crystal, space group, case, theory, remark, result
Pd3Te2, R32, -, HSE06 hybrid DFT, -, density of states within about 0.2 eV of the Fermi level 0.286 states/eV per atom
Mg2HfPd9, P4/mmm, "In substituting for Mg, 1 in 4", DFT (PBEsol), -, density of states within about 0.4 eV of the Fermi level 0.752 states/eV per atom
Fr₃Cu₃As₂, R3̄m, "neutral As vacancy (V_As), 32-atom cell", HSE06 hybrid DFT, -, calculated widest gap near the Fermi level 1.160 eV; calculated gap between filled and empty levels 0.328 eV; net spin moment of the cell 1 μB; largest spin moment on one atom 0.053 μB
Na₂LiAu₃C₆, R32, -, DFT (PBEsol), -, static dielectric constant 7.1
Y₂ScZn(1 1 0) surface, P4mm, 7.3 Å film, r2SCAN meta-GGA, -, work function 3.06 eV
SrSbO₃, R3, -, DFT-LDA, -, hole mass (harmonic mean over directions) 5.188 m_e
ZrTiAs, I4/mmm, -, r2SCAN meta-GGA, -, density of states within about 0.4 eV of the Fermi level 0.560 states/eV per atom; shear modulus (Hill average) 76.72 GPa; Young's modulus (Hill average) 195.6 GPa; elastic constant C11 216.0 GPa; elastic constant C12 124.8 GPa; elastic constant C13 87.13 GPa
CaBiO₂I(1 0 0) surface, I4mm, 9.9 Å film, r2SCAN meta-GGA, -, ionization energy 4.31 eV
Zn4SnGeSi2As8, P1, -, AM05, doubtful: it includes the strain energy of another functional's geometry, energy of mixing from Zn2GeSiAs4 and Zn2SnSiAs4 in the P1 structure 9.964 meV/atom
Np2Pt2In, P4/mbm, "(100) surface, 3.8 Å film", DFT (PBEsol), not the ground state, density of states within about 0.2 eV of the Fermi level 3.381 states/eV per atom; spin polarisation near the Fermi level 83.60 %; largest spin moment on one atom 3.582 μB
Ru₅Rh, R32, "neutral Ru vacancy (V_Ru) (next to 2 Rh and 10 Ru), 24-atom cell, Ru-rich", r2SCAN meta-GGA, -, formation energy 2.53 eV
C15 ThOs₂, -, "Y substituting for Th (Y_Th), 25% Y", DFT (PBEsol), -, density of states within about 0.4 eV of the Fermi level 0.918 states/eV per atom
LaYAgCu, -, "(110)-oriented film, about 8 Å thick, with Cd for the outermost Ag", r2SCAN meta-GGA, doubtful, density of states within about 0.2 eV of the Fermi level 0.907 states/eV per atom
V₃Ag₂(1 1 0) surface, I4/mmm, 6.4 Å film, HISS, -, calculated band gap 0.00 eV
pyrite-type PdSe₂, -, "Zn substituting for Pd (Zn_Pd), 1 in 8", r2SCAN+SOC, -, density of states within about 0.4 eV of the Fermi level 0.537 states/eV per atom
Ca₂PtP, Amm2, -, HISS, -, density of states within about 0.2 eV of the Fermi level 0.489 states/eV per atom; mean Fermi velocity 3.682 10⁵ m/s
Co₂PtNi₂Al₅, -, "(101)-oriented film, about 8 Å thick (on the ordered crystal's own axes), with Cu for the outermost Al", r2SCAN meta-GGA, -, net magnetic moment 0.17 μB/atom
stillwellite-type PbBPO₅, -, "neutral H interstitial defect (Hᵢ), 24-atom cell", optB86b-vdW, -, calculated widest gap near the Fermi level 4.138 eV; calculated gap between filled and empty levels 0.000 eV
Mg₂Ir₂Si, P4/mbm, "neutral Mg vacancy (V_Mg), 40-atom cell, from the pure elements", PET-MAD-S 1.6 (machine-learned potential), -, formation energy 1.99 eV
LaIr₂SnSb(1 0 0) surface, P4/nmm, 8.8 Å film, HISS+SOC, -, calculated band gap 0.00 eV
Ta₂ReS₅Se, Cm, "neutral Ta vacancy (V_Ta), 36-atom cell, from the pure elements", rVV10, -, formation energy 6.06 eV
Ga₅N₂PAs₂(112̄0) surface, R3m, 7.3 Å film, vdW-DF2, -, electron affinity 4.64 eV
Zr3Zn4Se, I4/mcm, "N substituting for Se, 1 in 4", r2SCAN meta-GGA, -, substitution energy 0.14 eV
YScAlN₃, P3m1, "Si substituting for Al (Si_Al) (site 1 of 2), 1 in 8", HSE06 hybrid DFT, "doubtful: the k-mesh, or the interpolation on it, may be too coarse", calculated widest gap near the Fermi level 0.908 eV